compound  system  theory  remark  work function of the uncoated surface [eV]
adsorbate-free Co(0001) surface  ordered monolayer of the carboxylic acid C3H6O2 (R-COOH → RCOO* + ½ H2, R = ethyl), 4.76 molecules per nm², 1 per cell  optB88-vdW on rev-vdW-DF2 geometries  not checked against measurements; noisy by about 0.05 eV  5.24
adsorbate-free Mo(110) surface  ordered monolayer of the carboxylic acid C7H6O2 (R-COOH → RCOO* + ½ H2, R = phenyl), 3.58 molecules per nm², 1 per cell  r2SCAN+rVV10 on rev-vdW-DF2 geometries  not checked against measurements  4.76
bare W(110)  ordered monolayer of the phosphonic acid C10H6F17O3P (R-PO(OH)2 → RPO3* + H2, R = 1H,1H,2H,2H-perfluorodecyl), 2.36 molecules per nm², 1 per cell  optB88-vdW on rev-vdW-DF2 geometries  not checked against measurements; noisy by about 0.05 eV  5.06
adsorbate-free Cu(100) surface  ordered monolayer of the phosphonic acid C11H25O3P (R-PO(OH)2 → RPO3H* + ½ H2, R = undecyl), 4.51 molecules per nm², 2 per cell  optB88-vdW on rev-vdW-DF2 geometries  not checked against measurements; noisy by about 0.05 eV  4.85
bare (100) surface of TiN  ordered monolayer of the phosphonic acid C4H11O3P (R-PO(OH)2 → RPO3H* + ½ H2, R = butyl), 4.48 molecules per nm², 2 per cell  optB88-vdW on rev-vdW-DF2 geometries  not checked against measurements; noisy by about 0.05 eV  3.18
adsorbate-free Ag(111) surface  ordered monolayer of the carboxylic acid C9H18O2 (R-COOH → RCOO* + ½ H2, R = octyl), 4.63 molecules per nm², 1 per cell  optB88-vdW on rev-vdW-DF2 geometries  not checked against measurements; noisy by about 0.05 eV  4.80
adsorbate-free Au(111) surface  ordered monolayer of the alkyne C10H18 (R-C≡CH → RCC* + ½ H2, R = octyl), 3.92 molecules per nm², 2 per cell  optB88-vdW on rev-vdW-DF2 geometries  not checked against measurements; noisy by about 0.05 eV; without the herringbone reconstruction  5.51
adsorbate-free Ru(0001) surface  ordered monolayer of the phosphonic acid C11H26NO3P (R-PO(OH)2 → RPO3H* + ½ H2, R = 11-aminoundecyl), 3.97 molecules per nm², 1 per cell  optB88-vdW on rev-vdW-DF2 geometries  not checked against measurements; noisy by about 0.05 eV  5.32
adsorbate-free Ta(110) surface  ordered monolayer of the thiol C6H6S (R-SH → RS* + ½ H2, R = phenyl), 3.72 molecules per nm², 2 per cell  rev-vdW-DF2  not checked against measurements  5.00
adsorbate-free Pt(111) surface  ordered monolayer of the thiol C18H38S (R-SH → RS* + ½ H2, R = octadecyl), 3.75 molecules per nm², 1 per cell  optB88-vdW on rev-vdW-DF2 geometries  not checked against measurements; noisy by about 0.05 eV  5.98
bare Ir(111)  ordered monolayer of the thiol C4H10S (R-SH → RS* + ½ H2, R = butyl), 3.93 molecules per nm², 1 per cell  optB88-vdW on rev-vdW-DF2 geometries  not checked against measurements; noisy by about 0.05 eV  5.77